Calculated properties

When a surface Ir atom (bonded to H and 9 Ir, and to Al of the adsorbate; 0.1 Å above the adsorbate-free surface's top heavy atom) beside the adsorbed product of the step AlHMe2 → AlMe2* + H* on uncovered (111) face of iridium (surface concentration Γ = 0.98 nm⁻²) is calculated with PBEsol ΔSCF on r2SCAN+rVV10 geometries (remark: its lab check passed, but had no case like this; the product may have lower forms), the binding energy of the Ir 4f7/2 photoemission line (zero at the Fermi level, calibrated using one measured line) is 60.35 eV and the Ir 4f7/2 chemical shift referenced to the substrate's own Ir 4f7/2 line is -0.46 eV.